Simulation summary

We ran LDA on I_Se in Sn3S4Se2 (space group P-3m1) (with 25% iodine) (remark: doubtful) and found that its total magnetic moment per cell is 0.278 μ_B and its maximum atom-resolved spin moment is 0.048 μ_B. When Sn_Al (4-fold site) in Al2CS (space group P3m1) (1 of 18 replaced) is calculated with LDA (remark: doubtful: the moment doesn't fit the electron count, so bands are partly filled on this k-mesh), the total magnetic moment per cell is 0.556 μ_B and the maximum atom-resolved spin moment is 0.155 μ_B.